First-principles data

SrAg5In (I-4m2), (100) surface, 10.8 Å film by vdW-DF-C09 -> vacuum work function 3.86 eV